DFT results

RPBE//rev-vdW-DF2 run on reaction Ru(dmbd)(CO)3* → Ru(CO)3* + dmbd* on Al-terminated RuAl(100) precovered with 14.9 Al per nm², 1.61 nm² cell, dmbd: 2,3-dimethylbutadiene (remark: the barrier may be far too high, as the path may not begin at the reactant's lowest pose; the layer is metastable; only an estimate, as no saddle converged; the clean surface's value is doubtful; further bonds break past the saddle; it binds differently on the clean surface) finished: transition-state destabilization relative to the clean surface, both energies referenced to the gas (positive = less stable) = 0.58 eV
r²SCAN on HSE06 geometries run on 4H-SiC, complex of a substitutional phosphorus impurity at the carbon site and a substitutional titanium impurity at the silicon site, S = 1/2 defect in 4H, Q = 0, occupying C_k and Si_k, ~Cs symmetry (remark: not fully relaxed) finished: total spin population on the C atoms = 0.15 electrons, total spin population on the P atoms = 0.03 electrons, total spin population on the Si atoms = 0.18 electrons, total spin population on the Ti atoms = 0.64 electrons
rev-vdW-DF2 run on clean (101̄0) facet of GaN, ordered monolayer of the thiol C11H22S (R-SH → RS* + H*, R = undec-10-enyl, H* on a surface anion), coverage 3.04 molecules nm⁻², 1 per surface cell (remark: this kind of calculation missed its lab check; such tilts were far too large) finished: off-normal tilt of the molecular chains = 58 deg
transition-state theory on RPBE//r²SCAN+rVV10 run on hydroxylated monoclinic-phase HfO₂(1̄11) at 2.3 terminal plus 2.3 bridging OH per nm², reaction O-SiH3* + H2O → O-SiH2(OH)* + H2 (co-reactant's ligand exchange; following O-H* + SiH3(NiPr2) → O-SiH3* + HNiPr2; the grafted Si is bonded to two O of the surface), 1.31 nm² surface cell (remark: r2SCAN+rVV10 missed its lab check on barriers; a higher saddle may lie on the way; the barrier may be largely the molecule's release from another site) finished: log10 of the number of barrier crossings per second per free site from the gas at 1 Torr and 300 °C = -0.7, log10 of the number of barrier crossings per second per free site from the gas at 1 Torr and 400 °C = -0.2, log10 surface reaction rate constant (s⁻¹, from the adsorbed state, 100 °C) = 0.5, log10 surface reaction rate constant (s⁻¹, from the adsorbed state, 200 °C) = 3.2, log10 surface reaction rate constant (s⁻¹, from the adsorbed state, 300 °C) = 5.0, log10 surface reaction rate constant (s⁻¹, from the adsorbed state, 400 °C) = 6.3